First-principles data

Formula  System  Theory  Remark  Segregation energy relative to the film midplane, with E_seg < 0 meaning segregation is favourable [eV per Zn]
a free-standing (110) film of 6 cation layers cut from rutile (P42/mnm) SnO2  2×1 cell, bare, doped with 1 Zn for Sn and 1 O vacancy per 43 Å² cell, dopants in the outermost cation layer  one-shot HSE06 on r²SCAN+rVV10 orbitals and geometries  the same calculation in r2SCAN+rVV10 missed its lab check  -1.878